- TaWNb2Co6Al6 (I4mm): DFT-r2SCAN (remark: doubtful: it includes the strain energy of another functional's geometry) ΔE_mix vs. P4mm TaNbCo₃Al₃ and P4mm WNbCo₃Al₃ -24.36 meV/atom